Computed values

At the r²SCAN level, a neutral missing Sc atom (v_Sc) in SrSc2FeO6 (R-3) (30-atom cell) shows a density of states within about 0.4 eV of the Fermi level of 0.030 states/eV per atom, a spin polarisation near the Fermi level of -67.25 %, a net spin moment of the cell of 9 μB and a largest spin moment on one atom of 2.451 μB. At the r²SCAN level, Ir3Rh3Co10 (C2) shows a density of states within about 0.4 eV of the Fermi level of 0.892 states/eV per atom, a spin polarisation near the Fermi level of -46.77 %, a largest spin moment on one atom of 2.162 μB and an energy of mixing from Rh3Co5 and Ir3Co5 in the I-4m2 structure of -1.666 meV/atom. At the r²SCAN+rVV10 level, Co at the Ru position (Co_Ru) in Ru2Al3 (I4/mmm) (1 in 10) shows a density of states within about 0.4 eV of the Fermi level of 0.255 states/eV per atom. According to HSEsol, a neutral Zn-on-Ag antisite in IrAg2Zn5 (C2/m) (32-atom cell) has a density of states within about 0.4 eV of the Fermi level of 0.232 states/eV per atom. According to r²SCAN+SOC, VAs4 (C2/c) has a density of states within about 0.4 eV of the Fermi level of 0.474 states/eV per atom. At the r²SCAN level, neutral Nb on the Ga site (Nb_Ga) in Nb2MoGa2 (P4/mbm) (30-atom cell) shows a density of states within about 0.4 eV of the Fermi level of 0.478 states/eV per atom. At the optB88-vdW level, Y12Pb2As7Sb7 (P-1) (close pair) shows a density of states within about 0.4 eV of the Fermi level of 0.301 states/eV per atom. At the OFR2 level, Hg substituting for Ag in Mg3La4Ag (P4/mmm) (1 in 4) shows a density of states within about 0.4 eV of the Fermi level of 1.073 states/eV per atom. According to r²SCAN+SOC, Hf5Si4 (P4_12_12) has a density of states within about 0.4 eV of the Fermi level of 0.483 states/eV per atom. According to LDA, Ni at the Al position (Ni_Al) (6-fold site) in Y3Ag2Al7 (C2/m) (1 in 21) has a density of states within about 0.4 eV of the Fermi level of 0.453 states/eV per atom. According to GGA-PBEsol, Sc3Au4 (I4/mmm) (remark: doubtful: the average over energy may be far from the value at the Fermi level itself, and can even change the other way) has a density of states within about 0.4 eV of the Fermi level of 0.711 states/eV per atom. According to GGA-PBEsol, Cr at the Mo position (Cr_Mo) (site 1 of 2) in TaW3Mo2N6 (P3m1) (25% Cr) has a density of states within about 0.4 eV of the Fermi level of 0.637 states/eV per atom, a spin polarisation near the Fermi level of 3.63 % and a net spin moment of the cell of 1.936 μB. At the r²SCAN level, In at the Al position (In_Al) (site 3 of 3) in Ba2Ag3Al4Sn (C222) (1 in 12) shows a density of states within about 0.4 eV of the Fermi level of 0.489 states/eV per atom. At the BEEF-vdW level, a neutral Al vacancy (12-fold site) in CaPd4Al6 (P-6m2) (33-atom cell) shows a density of states within about 0.4 eV of the Fermi level of 0.386 states/eV per atom. According to rev-vdW-DF2, Mo2NbVSe8 (Pmm2) has a density of states within about 0.4 eV of the Fermi level of 0.594 states/eV per atom and a largest spin moment on one atom of 0.000 μB. At the TM level, Al at the Si position (Al_Si) in ordered FeGe0.5Si0.5 (P4/mmm) (1 in 8) (remark: doubtful: the average over energy may be far from the value at the Fermi level itself, and can even change the other way) shows a density of states within about 0.4 eV of the Fermi level of 0.265 states/eV per atom.